Compound & Symmetry & Case & Theory & Remark & Result \\
\hline
ordered Hf$_{0.5}$Zr$_{0.5}$O$_{2}$ & Pc, #7 & pair made of the O vacancy and Sr at the Hf position (VO–SrHf), polar orthorhombic phase, Hf and Zr in alternate (001) planes, charge -2, on the O site with 2 Hf at 2.04 to 2.13 Å and 1 Zr at 2.17 Å, atom: O with 2 Zr at 2.08 to 2.22 Å, 1 Hf at 2.12 Å and 1 Sr at 2.52 Å, 2.5 Å from the defect & PBEsol ΔSCF on r2SCAN geometries & such values missed their lab check & oxygen 1s core-electron binding energy minus its value at the same site in the defect-free lattice -0.76 eV; O 1s XPS chemical shift vs. the mean of all oxygen sites in the defect-free crystal -0.53 eV \\
La/H co-substituted polar orthorhombic Hf$_{0.5}$Zr$_{0.5}$O$_{2}$, La at 3.12% of the cation sublattice and H at 1.56% of the anion sublattice & - & stress-free, one quasi-random Zr16Hf15LaO63H cell, uniform polarization reversal with the polar and spacer layers swapping roles & PBEsol & not checked against measurements; another path to the same state is lower & ΔE$_{sw}$ (switching barrier) 94.2 meV per formula unit \\
fluorinated bixbyite Y2O3(111), with 3.1 F per nm² & - & ligand transfer F* + SiCl2(CH3)2 → Cl* + SiFCl(CH3)2, which hands Cl to a top Y atom (originally bonded to 3 O and 3 F), 1.94 nm² cell & ωB97M-V//r2SCAN+rVV10 & r2SCAN+rVV10 missed its lab check on barriers; the reagent may bind far more strongly at the surface's O & reaction barrier with respect to the adsorbed reactant 1.12 eV; highest overall barrier between any state and a later state, with the desorption step counted 1.12 eV \\
elementary step Al(C$_{2}$H$_{5}$)$_{3}$* → Al(C$_{2}$H$_{5}$)$_{2}$* + C$_{2}$H$_{5}$* on Al$_{3}$Sc(111) (Al/Sc termination) precovered with 2.5 Cp per nm² & - & 2.03 nm² cell & rev-vdW-DF2 & this method missed its lab check on clean surfaces' barriers; the surface itself rearranges & energy barrier for the surface reaction from the adsorbed initial state 0.28 eV \\
Be-doped antipolar orthorhombic Pbca HfO$_{2}$ with 3.12% Be on the cation sites and 1.56% charge-compensating O vacancies on the O sites & - & clamped to the polar phase's (111) plane at +2% biaxial strain, in its own lowest orientation, one quasi-random Hf31BeO63 cell & HSE06 on r2SCAN+rVV10 geometries & not checked against measurements & energy relative to the polar orthorhombic Pca2_1 film 11.8 meV per formula unit \\
bare GaAs(110) & - & Ti atom (bonded to 4 Cl, and to As of the surface) of intact adsorbed TiCl4, coverage 0.74 per nm² & PBEsol ΔSCF on r2SCAN+rVV10 geometries & its lab check passed, but had no case like this; its calibration, in a metal, may not carry over; less sure, as electrons probably drifted into a level that the hole pulls down; less sure for a transition metal in a compound & Ti 2p3/2 binding energy (referenced to the vacuum level of the adsorbate-free surface, calibrated to one measured line) 460.81 eV \\
the reaction PtF6* + Si* → PtF5* + SiF* on Pt(111) & - & - & RPBE//rev-vdW-DF2 & this method puts whole depositions too far uphill & reaction energy at infinite separation of the adsorbed species -2.55 eV \\
F-43m phase of BP with Ge-for-P substitution at 3.12% of the P positions (doping level 1.3×10²¹ cm⁻³) & - & periodic array of neutral dopants, at the undoped r2SCAN lattice, no spin-orbit coupling & r2SCAN & not checked against measurements & E$_{V}$(doped) − E$_{V}$(undoped) with the host cores aligned 0.195 eV; unfolded weight at the valence band edge E$_{v}$ 92 %; fraction of the valence band edge state on germanium 5.6 %; dopant-induced CB edge shift (host-core reference) 0.078 eV; conduction-band-edge spectral weight after doping 98 %; Ge character at the bottom of the conduction band 1.0 % \\
amorphous In-Zn oxide (In:Zn = 1:3) & - & Zn atom (bonded to 4 O; 3.12 Å from the defect) at interstitial H (charge -1; as a hydroxyl; nearest metals Zn at 2.5 Å, Zn at 2.6 Å, Zn at 2.7 Å, Zn at 2.7 Å and In at 2.9 Å) & HSE06 on r2SCAN geometries & such values missed their lab check; a learned potential made the glass; it may ionize in a larger cell; metals trap two of the electrons, and in HSE06 such forms are almost never as stable as charge +1; includes a lasting rearrangement of the glass & ⁶⁷Zn quadrupole coupling constant (C_Q) 24.6 MHz \\
amorphous In-Ga-Zn oxide (In:Ga:Zn = 1:1:2) & - & O atom (bonded to 1 Ga and 3 Zn; 3.10 Å from the defect) at an O vacancy (charge +2; the missing O was bonded to 2 Ga and 1 Zn; nearest metals Zn at 2.6 Å, Ga at 2.9 Å, Ga at 3.0 Å, Zn at 3.1 Å and Zn at 3.2 Å) & r2SCAN & such values missed their lab check; a learned potential made the glass; includes a lasting rearrangement of the glass; the sign means little, as η is near 1 & ¹⁷O QCC (C_Q) -3.17 MHz; electric field gradient asymmetry parameter 1 \\
HfO$_{2}$ & Pca2$_{1}$, #29 & pair made of H at an interstitial site and Sc at the Hf position (H$_\text{i}$–Sc$_\text{Hf}$), charge -2, C1 symmetry, local vibrational mode: the 2nd highest of 3 & HSE06 at r2SCAN's lattice & - & harmonic wavenumber ν̃ 1375 cm^-1 \\
hydroxylated α-cristobalite SiO$_{2}$(101) (single silanols, 4.9 OH/nm²) & - & C atom (in C9H17N2O3Ti; bonded to H and 2 C; C-C 1.34 to 1.49 Å) of the adsorbed product of the step O-Ti(C5H5)(NMe2)2* + O3 → O-Ti(NMe2)2(C5H5O3)* (earlier: TiCp(NMe2)3 binds at O-H and loses NMe2 as HNMe2), coverage 0.61 per nm² & r2SCAN+rVV10 & the product may have lower forms & length of the C–H bond 1.08 Å; z − z(top heavy atom of the adsorbate-free surface) 2.9 Å \\